Simulation summary

At the DFT (PBEsol) level, AlZnY₄ (space group P4/mmm, no. 123) shows a D(E) averaged from about 0.2 eV below to about 0.2 eV above EF of 1.197 states/eV per atom, an isotropic shear modulus μ (Hill approximation) of 31.69 GPa, a Hill-averaged Young's modulus of 79.24 GPa, an elastic modulus C11 of 85.84 GPa, an elastic modulus C12 of 28.86 GPa and an elastic modulus C13 of 44.01 GPa.

According to HSE03+SOC, NiCoGeSi (space group Pmn2₁, no. 31) (at the lattice parameters of IrNiGeSi) (remark: doubtful) has a D(E) averaged from about 0.2 eV below to about 0.2 eV above EF of 0.154 states/eV per atom.